Calculated properties

Task: estimate the PET-OMat-S (machine-learned potential) result for HgAsP (space group P3m1, trigonal) (remark: doubtful: it relaxed to a cell whose proportions differ from the given one's by over 8%).
Answer: G_Hill 8.92 GPa, Young's modulus (Voigt–Reuss–Hill average) 22.16 GPa, elastic stiffness constant C11 73.70 GPa, elastic stiffness constant C12 13.87 GPa, elastic stiffness constant C13 -0.09 GPa and elastic stiffness constant C33 10.09 GPa